Simulation summary

Task: estimate the HSE06 result for the neutral Cu vacancy (next to 9 Al and 3 Mo) in ordered W0.5Mo0.5CuAl4 (space group No. 149) (36-atom cell).
Answer: electronic density of states near the Fermi level (within about 0.4 eV) 0.447 states/eV per atom

Q: What does r²SCAN give for Pd-site Pt (site 2 of 3) in NbPd5 (space group No. 12) (3.33% Pt)?
A: The electronic density of states near the Fermi level (within about 0.4 eV) is 0.739 states/eV per atom.